DFT results

| Crystal | Symmetry | Case | Functional | Nearest-neighbor distance averaged over all atoms [Å] | Film thickness (nucleus to nucleus) [Å] | Smallest interatomic separation [Å] |
|---|---|---|---|---|---|---|
| alpha-quartz SiO2 | P3221 | (0001) surface, 7.3 Å film | DFT (PBEsol) | 1.587 | 6.448 | 1.520 |